Computed values

Task: estimate the SevenNet-l3i5 (machine-learned potential) result for Zn₂Y₆Ga₃Si (I4mm, tetragonal).
Answer: volume 22.7 Å³ per atom